Calculations on an atomically thin sheet of WSeTe (in-plane strain: +3%, biaxial) with MS2 (remark: doubtful) yield an electron affinity of 3.7 eV.